formula	system	theory	remark	result
amorphous In-Zn-O with In:Zn = 1:3	O atom (bonded to 1 In and 3 Zn; 3.09 Å from the defect) at an O vacancy holding one H (charge +1; as H on metal; the missing O was bonded to 1 In and 3 Zn; nearest metals Zn at 1.7 Å, In at 2.1 Å, Zn at 2.2 Å, Zn at 2.5 Å and Zn at 3.1 Å)	LAK on r²SCAN geometries	such values missed their lab check; a learned potential made the glass	¹⁷O quadrupolar coupling constant C_Q 2.23 MHz
amorphous InGaZnO₄ (a-InGaZnO₄)	O atom (bonded to 2 In, 1 Ga and 1 Zn; 3.03 Å from the defect) at interstitial H (charge -1; as a hydroxyl; nearest metals Zn at 2.4 Å, Zn at 2.5 Å, Zn at 2.6 Å, In at 2.6 Å and Ga at 2.8 Å)	r²SCAN	such values missed their lab check; a learned potential made the glass; it may ionize in a larger cell; metals trap two of the electrons, and in HSE06 such forms are almost never as stable as charge +1	¹⁷O quadrupolar coupling constant C_Q 1.81 MHz; quadrupole asymmetry parameter η 0.83
In-Ga-Zn oxide (amorphous, 1:1:2 metal atomic ratio)	O atom (bonded to 1 In, 1 Ga and 2 Zn; 3.69 Å from the defect) at interstitial H (charge +1; as a hydroxyl; nearest metals Ga at 2.3 Å, Zn at 2.4 Å, Zn at 2.5 Å, Zn at 2.6 Å and In at 3.1 Å)	LAK on r²SCAN geometries	such values missed their lab check; a learned potential made the glass	¹⁷O quadrupolar coupling constant C_Q 3.72 MHz
In-Ga-Zn oxide (amorphous, 4:2:3 metal atomic ratio)	O atom (bonded to 2 In, 1 Ga and 1 Zn; 2.93 Å from the defect) at an O vacancy (charge +2; the missing O was bonded to 2 In, 1 Ga and 1 Zn; nearest metals Zn at 2.0 Å, In at 2.3 Å, In at 2.4 Å, Ga at 2.5 Å and Ga at 2.7 Å)	HSE06 on r²SCAN geometries	such values missed their lab check; a learned potential made the glass	¹⁷O quadrupolar coupling constant C_Q 2.94 MHz